Computed values

Crystal  Symmetry  System  Functional  Remark  Result  measured
TaBiBa2O6  Amm2, No. 38  -  r²SCAN  doubtful  direction-averaged hole mass mh (harmonic mean) 0.293 m0  -
ordered In0.25Al0.75P  P3m1, No. 156  -  PBE  -  direction-averaged hole mass mh (harmonic mean) 0.365 m0  -
β-quartz GeO2  P6_222, No. 180  -  PBEsol  doubtful  direction-averaged hole mass mh (harmonic mean) 3.089 m0  -
sinoite (Si2N2O)  -  +2.4% biaxial strain in the (010) plane  PBE  -  direction-averaged hole mass mh (harmonic mean) 1.948 m0; E(ε) − E(0) 12.73 meV per atom; mean in-plane stress σ∥ (positive = tensile) 7.008 GPa  -
rock-salt CaSe  Fm-3m  -  PBE  -  direction-averaged hole mass mh (harmonic mean) 0.401 m0  -
ordered InCl0.5Br0.5  Amm2, No. 38  -  PBE  -  direction-averaged hole mass mh (harmonic mean) 0.393 m0  -
ScGe2SbTe5  P3m1, No. 156  -0.75% biaxial strain in the (0001) plane  PBE  -  direction-averaged hole mass mh (harmonic mean) 0.133 m0  -
GaIn2Sc5N8  Cm, No. 8  +1.5% uniaxial strain along [100], other dimensions held  PBEsol  -  direction-averaged hole mass mh (harmonic mean) 0.729 m0; E(ε) − E(0) 2.950 meV per atom; uniaxial stress (tension positive) 5.833 GPa  -
2H-SiC  P63mc  -  r²SCAN  -  direction-averaged hole mass mh (harmonic mean) 0.695 m0  SiC (α, hexagonal, P63mc): hole mass 1 m_e
ordered CaBr0.5I1.5  P3m1, No. 156  -  PBE+D3(BJ)  -  direction-averaged hole mass mh (harmonic mean) 0.762 m0; VRH shear modulus G 7.79 GPa; polycrystalline Young's modulus (Hill) 19.81 GPa; elastic stiffness constant C11 32.24 GPa; elastic stiffness constant C12 10.05 GPa  -
AlLiNa2H6  Fm-3m, No. 225  +2% uniaxial strain along [110], other dimensions held  PBE  doubtful  direction-averaged hole mass mh (harmonic mean) 0.641 m0  -
CdMgSiGeO6  R3, No. 146  +2.25% biaxial strain in the (0001) plane, other dimensions held  PBE  doubtful  direction-averaged hole mass mh (harmonic mean) 2.481 m0  -